DFT results

r2SCAN predicts that a dilute Sn solute in AgAu2 in Immm (remark: it replaces Ag; with a chemical potential of -0.12 eV for the replaced atom) has an enthalpy of solution from the pure element of 0.16 eV.
r2SCAN predicts that an isolated W impurity in 211 MAX phase Ti₂AlC (remark: it replaces Ti; with a chemical potential of -0.66 eV for the replaced atom) has an enthalpy of solution from the pure element of 0.15 eV.
r2SCAN gives an isolated P impurity in YPd₂Ge₂ in I4/mmm, No. 139 (remark: it replaces Ge; with a chemical potential of -0.35 eV for the replaced atom) an enthalpy of solution from the pure element of -0.89 eV.
r2SCAN gives an isolated Te impurity in EuZrSe₃ in Pnma, No. 62 (remark: it replaces Se; with a chemical potential of -1.34 eV for the replaced atom) an enthalpy of solution from the pure element of -0.39 eV.
r2SCAN gives an isolated Sb impurity in La₃In₄Ge in I4/mcm, No. 140 (remark: it replaces Ge; with a chemical potential of -0.89 eV for the replaced atom) an enthalpy of solution from the pure element of -2.00 eV.
r2SCAN gives an isolated Ga impurity in η2-CuAl (remark: it replaces Al; with a chemical potential of -0.26 eV for the replaced atom) an enthalpy of solution from the pure element of 0.01 eV.
r2SCAN gives a dilute Ta solute in TiW7 in Im-3m (remark: it replaces Ti; with a chemical potential of -0.34 eV for the replaced atom) an enthalpy of solution from the pure element of -0.40 eV.
r2SCAN gives an isolated Cu impurity in Pt₂Sn₃ in P6₃/mmc, No. 194 (remark: it replaces Pt; with a chemical potential of -1.17 eV for the replaced atom) an enthalpy of solution from the pure element of 0.22 eV.
r2SCAN gives an isolated Hf impurity in La₂Zn₆Ge₃ in P6̄2m, No. 189 (remark: it replaces La; with a chemical potential of -2.62 eV for the replaced atom) an enthalpy of solution from the pure element of 0.24 eV.
r2SCAN predicts that an isolated Pt impurity in dicobalt boride in I4/mcm, No. 140 (remark: it replaces Co; with a chemical potential of 0.0 eV for the replaced atom) has an enthalpy of solution from the pure element of 0.66 eV.
r2SCAN gives the dilute C_Si defect in NbSiAs in P4/nmm, No. 129 (remark: with a chemical potential of -0.35 eV for the replaced atom) an enthalpy of solution from the pure element of 2.80 eV.
r2SCAN gives an isolated Bi impurity in wolfram in Pm3̄n, No. 223 (remark: it replaces W) an enthalpy of solution from the pure element of 3.73 eV, a misfit volume ΔV of 5.7 Å³ per solute atom and a vacancy–solute binding energy at the most strongly binding neighbor site of 1.24 eV.
r2SCAN predicts that a dilute As solute in V5Si3 in I4/mcm (remark: it replaces Si; with a chemical potential of -1.19 eV for the replaced atom) has an enthalpy of solution from the pure element of -1.27 eV.
r2SCAN gives an isolated Mo impurity in L10-ordered MnIr (remark: it replaces Mn; with a chemical potential of -0.91 eV for the replaced atom) an enthalpy of solution from the pure element of -0.19 eV.
r2SCAN gives a dilute Sn solute in rock-salt HfN in Fm-3m (remark: it replaces Hf; with a chemical potential of -1.16 eV for the replaced atom) an enthalpy of solution from the pure element of 5.28 eV.
r2SCAN gives an isolated Zr impurity in Hf₂TiN₂ in C2/m, No. 12 (remark: it replaces Hf; with a chemical potential of -0.37 eV for the replaced atom) an enthalpy of solution from the pure element of -0.46 eV.